CoPt2Pd5 in I4/mmm, alternating spin-up and spin-down (110) planes | DFT-r2SCAN (remark: doubtful: the cells may be in different spin or electronic states, so their differences needn't come from the stated change) | density of electronic states g(E) within roughly 0.4 eV on either side of the Fermi level 1.399 states/eV per atom
In2Au4BiSb in Amm2, uniaxial strain ε = -0.8% along [010] | DFT-r2SCAN | density of electronic states g(E) within roughly 0.4 eV on either side of the Fermi level 0.369 states/eV per atom | σ_uniaxial (tensile > 0) -0.346 GPa